Computed values

| crystal | system | method | Be–Se nearest-neighbour bond length for charge 0 [angstrom] | Δr(Be) from the lattice site, q = 0 [angstrom] |
|---|---|---|---|---|
| B1 PbSe | Be-for-Pb substitution (BePb) | DD-RSH-CAM | 2.16 | 1.28 |